Simulation summary

compound, symmetry, functional, static refractive index n(0), electronic part of the relative permittivity (εel), n(589 nm), long-wavelength birefringence, Δn(589 nm), lowest photon energy with direct absorption coefficient α_dir ≥ 1 μm⁻¹ [eV]
LaFeO4, No. 141, r²SCAN+U shifted to the HSE06 gap, 2.34, 5.46, 3.17, 0.280, 0.404, 2.04
YBSe3, No. 14, r²SCAN shifted to the HSE06 gap, 2.66, 7.10, 2.92, 0.125, 0.180, 2.46